DFT results

According to r2SCAN+rVV10, ScPS4(001) (#2) has a surface energy per unit area of 0.13 J m⁻².

According to r2SCAN+D4, YGeBr2Cl3(10-2) (#11) has a surface energy per unit area of 0.12 J m⁻².

According to r2SCAN+rVV10, beta-SrNH(110) has a surface energy per unit area of 0.60 J m⁻².

According to r2SCAN, CuYSb(331) (#216) has a surface energy per unit area of 0.73 J m⁻².

According to r2SCAN, the (100) surface of B2 PdCu (Pm-3m) has a surface energy per unit area of 1.90 J m⁻².

At the r2SCAN level, Sn3CuOs2Nb3(22-1) (#9) (remark: may be polar) shows a surface energy per unit area of 2.04 J m⁻².

According to r2SCAN, Pd2LuSr(110) (#225) has a surface energy per unit area of 0.67 J m⁻².

At the r2SCAN level, La8NaH8S6(0001) (#160) (another cut of the same face) shows a surface energy per unit area of 0.66 J m⁻².

According to r2SCAN, CoFePr2Si6(31-2) (#8) (NSP calculation) has a surface energy per unit area of 1.37 J m⁻².

According to r2SCAN+rVV10, Pt4BaK(111) (#216) has a surface energy per unit area of 1.21 J m⁻².

According to PBE, Rh2Mo4Ba3P6(001) (#139) (another cut of the same face) has a surface energy per unit area of 0.78 J m⁻².

According to r2SCAN, Ti3Ge3Sb2S(100) (#67) has a surface energy per unit area of 0.78 J m⁻².

According to r2SCAN, CuAcC(11-1) (#12) has a surface energy per unit area of 0.91 J m⁻².

At the r2SCAN+rVV10 level, fcc YH2(111) shows a surface energy per unit area of 0.98 J m⁻².

According to r2SCAN+rVV10, the (010) surface of Zn(OH)2 (P212121) has a surface energy per unit area of 0.79 J m⁻².

According to r2SCAN+rVV10, rock-salt BaO(100) has a surface energy per unit area of 0.52 J m⁻².